Simulation summary

At the DFT-PBE level, SnSiO4 [C2] (+0.5% uniaxial strain along [010]) shows a maximum first-shell bond length around tin of 1.979 Å and an average strain perpendicular to the loading direction of -0.081 %.